Relaxed structures from a DFT study of an O vacancy near the interface of SiO2 on relaxed Si0.25Ge0.75(001)

They can include metastable forms and reference structures, such as a clean host or a free molecule. Learned potentials proposed many of the starting structures, and made any amorphous part.

A periodic cell (Ge70H4O71Si66, charge +2), relaxed in r2SCAN:
211
Lattice="11.2212 0 0 0 11.2212 0 0.0683 0.5976 30.4881" pbc="T T T"
O 10.657 5.508 0.154
O 11.111 0.314 0.364
O 3.575 11.162 0.406
Ge 6.686 1.183 0.496
Ge 1.699 7.441 0.507
O 5.358 9.323 0.471
Si 4.803 4.823 0.685
Si 6.678 6.394 0.713
Si 0.928 1.503 0.796
Si 10.064 10.366 0.832
Si 9.643 4.484 0.9
Si 5.88 8.383 1.711
Si 2.756 0.41 1.778
Ge 5.678 2.95 1.917
Ge 2.922 5.813 1.868
Ge 8.336 0.194 2.042
Ge 0.104 8.653 1.964
Ge 11.037 3.03 2.142
Ge 8.314 5.768 2.31
Ge 4.171 1.622 3.308
Ge 1.46 4.414 3.327
Ge 4.305 7.268 3.282
Ge 7.044 9.827 3.325
Ge 1.584 10.053 3.297
Ge 9.864 7.282 3.416
Ge 9.7 1.592 3.537
Ge 7.019 4.21 3.578
Ge 5.583 0.101 4.677
Si 2.918 8.643 4.728
Ge 0.043 0.145 4.754
Si 2.837 3.02 4.752
Ge 0.036 5.796 4.772
Ge 5.579 5.764 4.793
Si 8.485 8.626 4.824
Si 8.434 2.959 4.992
Ge 1.446 1.611 6.13
Ge 1.48 7.243 6.109
Ge 7.074 7.184 6.144
Si 4.233 9.989 6.147
Ge 6.994 1.504 6.182
Si 4.188 4.377 6.172
Si 9.867 4.396 6.199
Si 9.858 9.992 6.176
Ge 2.858 0.174 7.542
Ge 5.641 8.618 7.534
Ge 0.039 3.002 7.566
Ge 5.6 2.975 7.557
Ge 2.829 5.797 7.555
Ge 8.472 5.784 7.579
Ge 0.043 8.611 7.557
Ge 8.461 11.368 7.58
Ge 4.214 1.594 9.013
Ge 9.851 1.597 8.987
Ge 7.071 4.348 8.983
Ge 1.45 4.381 8.999
Ge 4.235 7.219 8.967
Ge 9.848 7.217 9.001
Ge 1.469 9.99 8.995
Ge 7.051 9.977 9.002
Si 2.86 3.021 10.393
Si 8.499 2.997 10.389
Ge 5.621 5.769 10.361
Ge 11.233 5.766 10.405
Si 2.873 8.607 10.394
Si 8.447 8.616 10.38
Ge 0.04 11.395 10.403
Ge 5.636 11.402 10.428
Ge 7.044 7.204 11.741
Si 9.825 9.985 11.724
Ge 1.478 1.628 11.787
Ge 7.104 1.633 11.788
Si 4.226 4.393 11.759
Si 9.857 4.359 11.796
Ge 1.477 7.174 11.763
Si 4.24 9.971 11.785
Ge 8.425 5.761 13.128
Ge 11.184 8.56 13.076
Ge 0.085 3.043 13.23
Ge 5.679 3.102 13.151
Ge 2.859 5.736 13.216
Ge 5.611 8.566 13.186
Ge 2.903 11.427 13.176
Ge 8.513 11.391 13.163
Ge 1.389 9.935 14.447
Ge 7.129 9.924 14.537
Ge 4.377 1.646 14.563
Ge 9.854 1.647 14.604
Ge 9.866 7.101 14.553
Ge 6.999 4.533 14.678
Ge 4.186 7.182 14.66
Ge 1.527 4.357 14.773
Si 8.441 3.089 15.929
Si 2.714 8.591 15.924
Si 8.525 8.563 15.943
Ge 5.77 11.348 15.922
Ge 0.118 11.491 16.006
Si 3.024 2.919 16.116
Ge 0.044 5.814 16.129
Ge 5.641 6.004 16.234
Si 10.48 9.479 16.792
Ge 3.823 10.371 17.008
Si 2.155 0.895 17.119
Si 7.189 1.587 17.185
Si 0.905 7.796 17.243
Ge 9.853 4.273 17.476
Si 4.399 4.366 17.544
Si 7.086 7.562 17.556
H 10.822 3.223 18.041
O 8.325 1.067 18.33
O 6.596 8.836 18.507
H 4.028 10.049 18.48
Si 5.66 2.582 18.608
O 3.368 5.113 18.6
O 7.683 6.455 18.582
O 1.954 0.8 18.767
O 0.985 7.706 18.894
O 4.478 1.62 19.184
Si 8.842 5.546 19.245
O 0.919 5.203 19.63
Si 2.958 1.564 19.778
Si 2.403 4.615 19.813
O 9.95 6.568 19.847
Si 8.076 1.004 19.914
O 2.321 3.028 19.863
O 6.858 2.506 20.04
Si 0.338 6.678 19.971
Si 6.497 9.442 20.017
O 7.195 10.918 20.212
O 8.138 4.73 20.481
O 4.955 9.654 20.474
O 9.451 1.09 20.765
O 7.178 8.373 21.039
Si 6.882 3.928 21.079
O 5.53 4.837 21.104
O 3.097 0.892 21.212
O 2.965 5.098 21.23
O 4.216 7.332 21.33
O 0.731 7.148 21.447
Si 4.314 5.768 21.781
Si 4.299 8.91 21.77
Si 10.341 0.437 22.059
O 9.776 10.149 22.138
O 0.768 11.496 22.123
O 2.932 9.697 22.186
Si 2.393 11.254 22.378
O 7.12 3.223 22.482
Si 6.872 8.14 22.627
O 5.457 8.911 22.939
O 6.774 6.56 23.009
Si 0.48 6.937 23.029
O 9.885 1.362 23.275
O 10.918 5.554 23.34
O 4.213 5.699 23.387
O 10.755 8.131 23.546
O 8.094 8.688 23.489
Si 9.6 9.235 23.47
O 3.006 0.572 23.785
O 1.904 6.958 23.774
O 5.202 2.129 24.004
Si 6.577 2.977 24.011
Si 7.067 5.969 24.526
Si 3.161 6.266 24.505
Si 9.327 2.033 24.639
O 9.871 3.529 24.618
O 7.71 2.065 24.697
O 6.455 4.464 24.652
Si 10.08 5.11 24.657
O 8.664 5.883 24.703
Si 4.029 1.33 24.82
O 9.7 10.153 24.757
O 2.725 5.011 25.399
O 3.867 7.394 25.412
O 3.18 2.45 25.602
O 6.445 7.024 25.587
O 9.835 1.214 25.928
O 4.691 11.553 25.919
O 10.934 5.455 25.974
Si 10.236 10.873 26.064
O 0.627 10.73 26.156
Si 3.232 3.85 26.395
Si 5.14 7.598 26.396
O 5.187 9.153 26.846
O 4.692 4.168 27.012
Si 4.49 10.578 27.219
O 9.575 10.163 27.357
O 2.894 10.427 27.445
Si 10.748 5.18 27.553
Si 1.409 11.011 27.554
O 2.264 3.786 27.656
O 5.009 6.691 27.727
O 1.288 1.369 27.83
O 9.245 5.647 27.948
O 10.96 3.614 27.965
Si 5.259 5.148 28.17
O 6.828 4.77 28.297
O 0.626 6.112 28.301
Si 1.144 2.882 28.351
O 5.067 11.173 28.633
Si 10.281 9.705 28.738
O 0.611 10.215 28.718
Si 8.081 5.455 29.047
O 10.337 8.119 28.972
O 4.546 4.963 29.614
Si 0.22 7.065 29.553
O 7.526 6.846 29.721
H 7.46 2.337 29.754
O 1.425 2.904 29.935
O 9.458 10.387 29.946
O 8.686 4.499 30.23
Si 5.106 11.358 30.27
H 2.767 9.064 30.469

A periodic cell (Ge70H4O71Si66, charge +2), relaxed in r2SCAN:
211
Lattice="11.2212 0 0 0 11.2212 0 0.0683 0.5976 30.4881" pbc="T T T"
O 10.541 5.595 0.049
O 11.148 0.327 0.359
Ge 1.644 7.413 0.397
O 5.39 9.285 0.445
Ge 6.669 1.165 0.473
O 3.585 11.101 0.452
Si 4.784 4.814 0.693
Si 6.696 6.362 0.697
Si 0.996 1.488 0.795
Si 9.651 4.502 0.849
Si 10.086 10.377 0.782
Si 5.893 8.365 1.7
Si 2.776 0.36 1.82
Ge 2.886 5.829 1.836
Ge 5.667 2.932 1.914
Ge 0.1 8.633 1.923
Ge 8.342 0.196 2.009
Ge 11.067 3.055 2.087
Ge 8.326 5.745 2.307
Ge 4.174 1.614 3.319
Ge 1.458 4.425 3.31
Ge 4.277 7.275 3.251
Ge 7.056 9.829 3.302
Ge 1.566 10.018 3.287
Ge 9.857 7.283 3.392
Ge 9.706 1.617 3.478
Ge 7.009 4.2 3.559
Ge 0.034 0.149 4.736
Ge 5.591 0.095 4.692
Si 2.907 8.628 4.746
Si 2.829 3.022 4.756
Ge 0.027 5.799 4.778
Ge 5.557 5.771 4.777
Si 8.473 8.623 4.826
Si 8.429 2.951 4.986
Ge 1.429 1.613 6.12
Ge 1.465 7.239 6.118
Ge 7.05 7.183 6.132
Si 4.221 9.987 6.145
Ge 6.992 1.501 6.184
Si 4.175 4.382 6.16
Si 9.849 4.397 6.188
Si 9.851 9.999 6.158
Ge 2.839 0.176 7.559
Ge 0.022 3 7.583
Ge 5.58 2.981 7.574
Ge 2.82 5.791 7.583
Ge 8.445 5.783 7.593
Ge 0.021 8.617 7.582
Ge 5.622 8.607 7.559
Ge 8.458 11.358 7.603
Ge 4.19 1.6 9.021
Ge 9.825 1.605 9.001
Ge 1.426 4.385 9.009
Ge 7.036 4.359 8.995
Ge 4.209 7.221 8.989
Ge 9.813 7.22 9.011
Ge 1.442 10.002 9.01
Ge 7.036 9.973 9.007
Si 2.828 3.02 10.433
Si 8.455 2.998 10.423
Ge 5.598 5.78 10.418
Ge 11.204 5.77 10.435
Si 2.839 8.612 10.429
Si 8.414 8.609 10.431
Ge 5.623 11.396 10.438
Ge 11.231 11.409 10.449
Ge 1.44 1.649 11.829
Ge 7.064 1.621 11.811
Si 4.192 4.398 11.796
Si 9.804 4.371 11.811
Ge 1.428 7.19 11.786
Ge 7.005 7.213 11.808
Si 4.217 9.989 11.787
Si 9.788 9.993 11.761
Ge 11.157 8.581 13.14
Ge 5.638 3.075 13.196
Ge 2.801 5.752 13.249
Ge 8.412 5.772 13.204
Ge 2.879 11.416 13.195
Ge 8.466 11.392 13.23
Ge 11.224 3.054 13.275
Ge 5.557 8.601 13.252
Ge 1.361 9.999 14.465
Ge 4.308 1.639 14.609
Ge 9.802 7.159 14.621
Ge 7.068 9.947 14.625
Ge 9.827 1.631 14.675
Ge 6.986 4.476 14.705
Ge 4.087 7.226 14.696
Ge 1.419 4.409 14.788
Si 8.422 3.055 16.028
Si 8.491 8.597 16.031
Si 2.606 8.652 15.995
Ge 0.054 11.373 16.012
Ge 5.728 11.399 16.026
Si 2.861 2.909 16.082
Ge 5.541 5.916 16.15
Ge 11.204 5.902 16.215
Ge 3.754 10.411 17.089
Si 2.022 0.903 17.174
Si 10.192 9.671 17.317
Si 7.212 1.56 17.355
Si 4.255 4.319 17.418
Si 7.032 7.345 17.44
Si 0.748 7.962 17.375
Ge 9.917 4.223 17.537
H 10.965 3.178 17.949
O 8.409 0.886 18.283
O 7.767 6.235 18.363
O 3.284 5.13 18.502
O 6.371 8.416 18.493
Si 5.553 2.683 18.567
H 3.979 10.058 18.555
O 1.852 0.854 18.827
O 4.363 1.64 19.007
O 1.026 7.775 18.992
Si 9.161 10.918 19.12
Si 8.898 5.52 19.271
O 0.881 5.267 19.665
Si 2.928 1.637 19.762
Si 2.377 4.683 19.777
O 9.941 6.662 19.787
O 7.944 10.102 19.824
O 2.29 3.1 19.863
O 6.295 3.183 19.908
Si 6.728 9.056 19.945
Si 0.32 6.744 20.031
O 10.159 11.565 20.255
O 5.372 9.737 20.542
O 8.177 4.86 20.564
Si 6.727 4.273 21.005
O 5.583 5.412 21.01
O 7.19 7.925 21.025
O 3.18 1.052 21.224
O 2.975 5.205 21.168
O 4.058 7.548 21.237
O 0.662 7.193 21.53
Si 4.254 6.011 21.695
Si 4.523 9.014 21.741
Si 10.6 11.332 21.819
O 10.062 9.843 22.122
O 3.227 9.851 22.177
O 0.974 11.341 22.157
O 6.832 3.495 22.395
Si 2.581 11.327 22.38
Si 6.981 7.924 22.638
O 9.881 1.175 22.809
O 5.602 8.749 22.947
Si 0.556 6.927 23.119
O 6.916 6.406 23.177
O 4.266 5.845 23.303
O 11.11 5.493 23.414
O 8.197 8.587 23.419
Si 9.699 9.11 23.504
O 3.083 0.626 23.828
O 2.001 7.042 23.807
O 10.812 8.006 23.81
Si 6.596 3.002 23.908
O 5.204 2.206 24.068
O 9.823 3.443 24.083
Si 9.361 1.916 24.156
O 7.748 1.924 24.261
Si 3.257 6.305 24.484
Si 10.157 4.92 24.583
Si 7.22 5.863 24.679
O 9.69 10.117 24.73
O 6.635 4.351 24.832
O 8.826 5.803 24.833
Si 4.085 1.364 24.869
O 2.805 5.001 25.313
O 9.942 1.277 25.536
O 3.986 7.357 25.464
O 3.192 2.418 25.699
O 6.577 6.93 25.736
Si 10.285 10.969 25.924
O 4.77 11.56 25.941
O 10.949 4.901 25.989
O 0.67 10.787 26.083
Si 3.209 3.869 26.38
Si 5.247 7.568 26.449
O 5.277 9.14 26.872
O 4.642 4.194 27.054
Si 4.537 10.554 27.197
O 9.616 10.413 27.301
O 2.933 10.386 27.378
Si 1.462 11.011 27.482
O 2.171 3.853 27.6
Si 10.711 4.989 27.57
O 1.379 1.359 27.828
O 5.048 6.708 27.815
O 9.209 5.512 27.917
O 10.954 3.517 28.243
Si 5.226 5.146 28.206
O 0.529 6.084 28.194
Si 1.212 2.85 28.395
O 6.775 4.702 28.368
Si 10.3 9.79 28.625
O 0.651 10.219 28.649
O 5.052 11.156 28.642
O 10.308 8.182 28.783
Si 8.061 5.389 29.039
Si 0.131 7.089 29.4
O 4.486 4.955 29.642
H 7.427 2.332 29.731
O 7.545 6.804 29.712
O 9.502 10.404 29.893
O 1.636 2.827 29.957
O 8.665 4.458 30.25
Si 5.101 11.323 30.264
H 2.738 9.035 30.403

A periodic cell (Ge70H4O71Si66, charge +1, net moment 1 μB), relaxed in r2SCAN:
211
Lattice="11.2212 0 0 0 11.2212 0 0.0683 0.5976 30.4881" pbc="T T T"
O 10.649 5.51 0.148
O 11.115 0.318 0.355
O 3.576 11.165 0.4
Ge 6.687 1.184 0.499
Ge 1.698 7.439 0.514
O 5.357 9.322 0.47
Si 4.803 4.824 0.69
Si 6.676 6.396 0.718
Si 0.933 1.503 0.799
Si 10.068 10.37 0.831
Si 9.642 4.486 0.906
Si 5.88 8.385 1.714
Si 2.758 0.409 1.78
Ge 5.679 2.95 1.919
Ge 2.924 5.813 1.875
Ge 8.341 0.192 2.042
Ge 0.104 8.656 1.966
Ge 11.04 3.03 2.14
Ge 8.313 5.769 2.312
Ge 4.173 1.619 3.311
Ge 1.461 4.413 3.332
Ge 4.31 7.268 3.288
Ge 7.045 9.827 3.328
Ge 1.591 10.053 3.3
Ge 9.866 7.283 3.421
Ge 9.707 1.591 3.54
Ge 7.021 4.209 3.582
Ge 5.585 0.101 4.68
Si 2.921 8.641 4.733
Ge 0.049 0.144 4.755
Si 2.839 3.018 4.755
Ge 0.037 5.798 4.774
Ge 5.583 5.759 4.796
Si 8.485 8.626 4.827
Si 8.439 2.957 4.991
Ge 1.448 1.611 6.136
Ge 1.481 7.242 6.116
Ge 6.997 1.504 6.185
Si 4.188 4.377 6.176
Si 9.869 4.396 6.202
Ge 7.074 7.184 6.15
Si 4.236 9.989 6.152
Si 9.867 9.991 6.177
Ge 2.859 0.173 7.547
Ge 5.642 8.616 7.539
Ge 0.041 3.004 7.569
Ge 5.602 2.974 7.559
Ge 2.83 5.795 7.557
Ge 8.475 5.783 7.582
Ge 0.043 8.609 7.564
Ge 8.471 11.367 7.575
Ge 4.217 1.594 9.017
Ge 9.854 1.596 8.989
Ge 7.071 4.349 8.988
Ge 1.45 4.385 9.004
Ge 4.232 7.218 8.973
Ge 9.848 7.213 9.011
Ge 1.471 9.989 9.003
Ge 7.064 9.977 8.996
Si 2.857 3.02 10.395
Si 8.5 2.994 10.393
Ge 5.622 5.772 10.365
Ge 11.236 5.764 10.416
Si 2.875 8.606 10.402
Si 8.449 8.615 10.386
Ge 0.039 11.396 10.407
Ge 5.654 11.398 10.414
Ge 7.044 7.202 11.748
Si 9.824 9.986 11.732
Ge 1.48 1.63 11.789
Ge 7.102 1.633 11.792
Si 4.221 4.397 11.76
Si 9.856 4.35 11.801
Ge 1.465 7.185 11.778
Si 4.261 9.978 11.774
Ge 8.439 5.764 13.131
Ge 11.184 8.577 13.1
Ge 2.915 11.411 13.149
Ge 0.078 3.03 13.242
Ge 5.671 3.102 13.152
Ge 2.854 5.742 13.219
Ge 5.613 8.569 13.195
Ge 8.51 11.394 13.173
Ge 1.394 9.989 14.43
Ge 4.361 1.642 14.554
Ge 9.868 1.625 14.629
Ge 9.84 7.119 14.563
Ge 7.135 9.919 14.555
Ge 6.993 4.538 14.67
Ge 4.165 7.198 14.67
Ge 1.514 4.368 14.773
Si 8.435 3.087 15.914
Si 2.668 8.61 15.916
Ge 5.752 11.345 15.918
Si 8.551 8.581 15.971
Ge 0.109 11.404 15.989
Si 3 2.909 16.111
Ge 0.036 5.844 16.126
Ge 5.631 6.01 16.232
Ge 3.789 10.386 17.002
Si 2.1 0.901 17.117
Si 10.368 9.536 17.1
Si 7.18 1.59 17.169
Si 0.843 7.848 17.254
Ge 9.843 4.285 17.452
Si 4.38 4.363 17.524
Si 7.085 7.575 17.54
H 10.801 3.233 18.033
O 8.316 1.072 18.319
O 6.575 8.838 18.506
H 4.008 10.059 18.472
Si 5.65 2.583 18.587
O 3.354 5.1 18.597
O 7.675 6.472 18.586
O 1.941 0.813 18.776
O 1.04 7.656 18.895
O 4.485 1.611 19.183
Si 8.839 5.555 19.224
O 0.905 5.165 19.655
Si 2.967 1.554 19.775
Si 2.402 4.605 19.817
O 9.956 6.564 19.834
Si 8.074 1.008 19.9
O 2.347 3.02 19.907
O 6.864 2.504 20.036
Si 0.346 6.657 19.96
Si 6.497 9.448 20.009
O 7.199 10.92 20.211
O 8.139 4.737 20.47
O 4.96 9.668 20.487
O 9.451 1.091 20.757
O 7.177 8.38 21.038
Si 6.887 3.927 21.061
O 5.533 4.837 21.1
O 3.113 0.869 21.206
O 2.965 5.117 21.227
O 4.232 7.338 21.33
O 0.728 7.133 21.443
Si 4.321 5.772 21.771
Si 4.307 8.914 21.774
Si 10.344 0.437 22.042
O 9.782 10.149 22.133
O 0.773 11.495 22.118
O 2.935 9.688 22.201
Si 2.397 11.248 22.372
O 7.122 3.231 22.474
Si 6.876 8.143 22.622
O 5.462 8.91 22.948
O 6.782 6.562 23.009
Si 0.482 6.931 23.02
O 9.894 1.36 23.266
O 10.921 5.551 23.346
O 4.221 5.703 23.38
O 10.76 8.129 23.541
O 8.101 8.688 23.487
Si 9.607 9.234 23.462
O 3.006 0.574 23.783
O 1.905 6.953 23.771
O 5.202 2.134 23.999
Si 6.58 2.979 23.998
Si 7.071 5.97 24.522
Si 3.166 6.263 24.495
Si 9.327 2.029 24.625
O 9.864 3.528 24.612
O 7.709 2.058 24.681
O 6.462 4.462 24.651
Si 10.08 5.108 24.659
O 8.666 5.886 24.71
Si 4.032 1.329 24.814
O 9.708 10.149 24.752
O 2.734 5.005 25.389
O 3.866 7.391 25.41
O 3.185 2.444 25.607
O 6.445 7.021 25.586
O 9.833 1.213 25.918
O 4.699 11.552 25.913
O 10.934 5.441 25.979
Si 10.24 10.874 26.058
O 0.631 10.737 26.15
Si 3.234 3.849 26.393
Si 5.139 7.596 26.392
O 5.187 9.152 26.842
O 4.691 4.168 27.016
Si 4.495 10.58 27.215
O 9.581 10.166 27.353
O 2.898 10.433 27.437
Si 1.413 11.016 27.549
O 2.256 3.791 27.646
Si 10.746 5.178 27.56
O 5.007 6.691 27.725
O 1.291 1.373 27.826
O 9.242 5.645 27.95
O 10.958 3.613 27.978
Si 5.258 5.149 28.174
O 6.827 4.771 28.298
O 0.626 6.112 28.302
Si 1.147 2.884 28.356
O 5.07 11.171 28.63
Si 10.287 9.708 28.736
O 0.617 10.216 28.711
O 10.343 8.121 28.964
Si 8.079 5.456 29.053
O 4.543 4.965 29.614
Si 0.222 7.066 29.556
O 7.524 6.848 29.721
H 7.457 2.331 29.751
O 1.44 2.902 29.935
O 9.464 10.391 29.941
O 8.684 4.498 30.233
Si 5.108 11.358 30.271
H 2.763 9.06 30.463

A periodic cell (Ge70H4O71Si66, charge +1, net moment 1 μB), relaxed in r2SCAN:
211
Lattice="11.2212 0 0 0 11.2212 0 0.0683 0.5976 30.4881" pbc="T T T"
O 10.531 5.595 0.053
O 11.146 0.329 0.352
Ge 1.643 7.414 0.422
Ge 6.666 1.173 0.489
O 5.387 9.29 0.451
O 3.581 11.106 0.455
Si 4.782 4.819 0.706
Si 6.688 6.368 0.71
Si 0.993 1.488 0.803
Si 10.085 10.38 0.793
Si 9.643 4.505 0.868
Si 5.889 8.368 1.71
Si 2.77 0.366 1.826
Ge 5.663 2.937 1.924
Ge 2.889 5.83 1.85
Ge 0.095 8.642 1.933
Ge 8.343 0.196 2.015
Ge 11.067 3.055 2.09
Ge 8.318 5.75 2.317
Ge 4.17 1.614 3.329
Ge 1.456 4.425 3.324
Ge 4.281 7.277 3.267
Ge 7.051 9.831 3.312
Ge 1.567 10.023 3.301
Ge 9.855 7.286 3.406
Ge 9.708 1.617 3.491
Ge 7.006 4.202 3.576
Ge 5.587 0.097 4.695
Ge 0.031 0.151 4.742
Si 2.906 8.632 4.749
Si 2.825 3.022 4.76
Ge 0.024 5.801 4.781
Ge 5.557 5.766 4.785
Si 8.472 8.627 4.829
Si 8.431 2.952 4.987
Ge 1.427 1.614 6.13
Ge 1.463 7.241 6.127
Ge 7.05 7.185 6.141
Ge 6.991 1.504 6.192
Si 4.171 4.383 6.172
Si 9.849 4.399 6.199
Si 4.22 9.989 6.155
Si 9.848 10.001 6.17
Ge 2.836 0.178 7.559
Ge 0.019 3.003 7.583
Ge 5.58 2.981 7.571
Ge 2.815 5.793 7.581
Ge 8.445 5.785 7.591
Ge 0.019 8.618 7.58
Ge 5.621 8.61 7.556
Ge 8.455 11.363 7.602
Ge 4.189 1.602 9.024
Ge 9.825 1.606 9.007
Ge 1.424 4.386 9.016
Ge 7.036 4.359 8.999
Ge 4.207 7.222 8.992
Ge 9.812 7.222 9.017
Ge 1.44 10.004 9.015
Ge 7.035 9.974 9.011
Si 2.828 3.023 10.426
Si 8.455 3.001 10.416
Ge 5.596 5.781 10.408
Ge 11.2 5.77 10.429
Si 2.839 8.614 10.422
Si 8.414 8.612 10.425
Ge 5.621 11.398 10.431
Ge 11.229 11.409 10.444
Ge 7.065 1.621 11.809
Ge 1.441 1.65 11.828
Si 4.193 4.399 11.793
Si 9.802 4.371 11.812
Ge 1.427 7.191 11.784
Ge 7.003 7.212 11.805
Si 4.216 9.991 11.788
Si 9.787 9.993 11.763
Ge 11.157 8.581 13.129
Ge 5.637 3.075 13.183
Ge 2.802 5.754 13.237
Ge 8.41 5.774 13.195
Ge 5.558 8.602 13.24
Ge 2.878 11.417 13.187
Ge 8.465 11.393 13.221
Ge 11.223 3.054 13.264
Ge 1.357 10.001 14.461
Ge 4.309 1.643 14.603
Ge 9.801 7.161 14.615
Ge 7.064 9.949 14.62
Ge 9.824 1.634 14.667
Ge 6.983 4.476 14.696
Ge 4.089 7.226 14.689
Ge 1.42 4.41 14.778
Si 8.417 3.053 16.018
Si 8.489 8.599 16.022
Si 2.604 8.651 15.986
Ge 0.051 11.379 16.003
Ge 5.726 11.402 16.018
Si 2.859 2.912 16.074
Ge 5.541 5.918 16.141
Ge 11.207 5.904 16.202
Ge 3.749 10.414 17.078
Si 2.017 0.907 17.165
Si 10.194 9.673 17.307
Si 7.211 1.561 17.35
Si 4.258 4.318 17.409
Si 7.033 7.346 17.431
Si 0.749 7.96 17.366
Ge 9.915 4.226 17.519
H 10.959 3.182 17.944
O 8.404 0.886 18.287
O 7.764 6.242 18.367
O 3.292 5.125 18.507
O 6.37 8.416 18.491
H 3.969 10.062 18.547
Si 5.553 2.683 18.558
O 1.849 0.859 18.823
O 4.362 1.638 19.002
O 1.022 7.772 18.99
Si 9.163 10.916 19.112
Si 8.898 5.514 19.258
O 0.885 5.263 19.668
Si 2.929 1.635 19.754
Si 2.382 4.68 19.777
O 9.941 6.652 19.792
O 7.951 10.098 19.827
O 2.294 3.098 19.878
O 6.277 3.18 19.914
Si 6.731 9.055 19.939
Si 0.32 6.739 20.025
O 10.158 11.565 20.257
O 5.377 9.738 20.543
O 8.175 4.852 20.554
Si 6.726 4.272 20.999
O 5.587 5.417 21.016
O 7.188 7.924 21.024
O 3.185 1.046 21.217
O 2.977 5.206 21.17
O 4.058 7.551 21.238
O 0.662 7.187 21.528
Si 4.255 6.013 21.695
Si 4.527 9.016 21.739
Si 10.603 11.336 21.817
O 10.07 9.846 22.126
O 3.23 9.852 22.181
O 0.977 11.347 22.159
O 6.836 3.499 22.394
Si 2.586 11.33 22.378
Si 6.982 7.926 22.635
O 9.886 1.177 22.813
O 5.603 8.751 22.948
Si 0.556 6.923 23.116
O 6.918 6.41 23.179
O 4.267 5.849 23.304
O 11.111 5.49 23.418
O 8.198 8.592 23.414
Si 9.701 9.11 23.505
O 3.088 0.631 23.826
O 1.999 7.04 23.808
O 10.81 8 23.808
Si 6.599 3.006 23.906
O 5.21 2.205 24.068
O 9.835 3.441 24.101
Si 9.366 1.916 24.162
O 7.752 1.93 24.26
Si 3.259 6.308 24.486
Si 10.161 4.923 24.593
Si 7.219 5.866 24.682
O 9.691 10.111 24.736
O 6.633 4.354 24.831
O 8.825 5.802 24.834
Si 4.089 1.366 24.872
O 2.81 5.005 25.317
O 9.939 1.269 25.541
O 3.987 7.364 25.461
O 3.198 2.425 25.696
O 6.575 6.935 25.736
Si 10.286 10.962 25.931
O 4.772 11.564 25.945
O 10.95 4.919 25.999
O 0.671 10.783 26.084
Si 3.213 3.873 26.387
Si 5.245 7.572 26.453
O 5.277 9.144 26.873
O 4.644 4.197 27.062
Si 4.539 10.56 27.207
O 9.619 10.406 27.307
O 2.934 10.392 27.375
Si 1.462 11.014 27.484
O 2.169 3.853 27.6
Si 10.71 4.998 27.584
O 1.375 1.365 27.816
O 5.043 6.71 27.813
O 9.207 5.517 27.925
O 10.952 3.519 28.239
Si 5.227 5.15 28.218
O 0.531 6.086 28.209
Si 1.209 2.851 28.399
O 6.778 4.711 28.367
Si 10.303 9.79 28.637
O 5.051 11.16 28.649
O 0.653 10.224 28.65
O 10.316 8.183 28.787
Si 8.06 5.396 29.054
Si 0.135 7.091 29.421
O 4.487 4.96 29.649
H 7.42 2.328 29.737
O 7.539 6.809 29.719
O 9.503 10.408 29.898
O 1.633 2.822 29.956
O 8.662 4.46 30.258
Si 5.101 11.331 30.278
H 2.73 9.034 30.41
